Within r2SCAN + transition-state theory with r2SCAN vibrations, Al1 Cu3 (space group Pmmn, #59) (0.2 at.% excess Cu, with the a axis shorter than b) (remark: this method missed its lab check on diffusion in compounds; leaves out a mechanism that could be faster; a lower path may exist) is found to have a Arrhenius activation energy at 300 °C of the net-transport (not tracer) diffusivity of whole formula units (along b) of 2.45 eV, a log10 of the net-transport (not tracer) diffusivity of whole formula units in cm²/s at 100 °C (along b) of -31.0, a log10 of the net-transport (not tracer) diffusivity of whole formula units in cm²/s at 300 °C (along b) of -20.7, a log10 of the net-transport (not tracer) diffusivity of whole formula units in cm²/s at 400 °C (along b) of -17.5, a prefactor of the net-transport (not tracer) diffusivity of whole formula units (along b) of 7 cm²/s and an activation volume of the net-transport (not tracer) diffusivity of whole formula units (along b) of 0.94 atomic volumes.
Within r2SCAN + transition-state theory with r2SCAN vibrations, Si1 Zr1 (space group Cmcm, #63) (stoichiometric crystal) (remark: this method missed its lab check on diffusion in compounds; a lower path may exist) is found to have a Arrhenius activation energy at 300 °C of the net-transport (not tracer) diffusivity of whole formula units (along a) of 5.95 eV, a log10 of the net-transport (not tracer) diffusivity of whole formula units in cm²/s at 100 °C (along a) of -79.9, a log10 of the net-transport (not tracer) diffusivity of whole formula units in cm²/s at 300 °C (along a) of -51.9, a log10 of the net-transport (not tracer) diffusivity of whole formula units in cm²/s at 400 °C (along a) of -44.1, a prefactor of the net-transport (not tracer) diffusivity of whole formula units (along a) of 3 cm²/s and an activation volume of the net-transport (not tracer) diffusivity of whole formula units (along a) of 1.51 atomic volumes.